DFT results

GaAg3Mg4 [P4/mmm, tetragonal] | r2SCAN+rVV10 | volume 17.9 Å³/atom
SnHgSe [Cmme, orthorhombic], neutral antisite Se on the Sn sublattice (SeSn), 24-atom supercell | TM (remark: doubtful: the cell's symmetry or starting geometry may have kept it from a lower structure) | density of states within about 0.4 eV of the Fermi level 0.266 states/eV per atom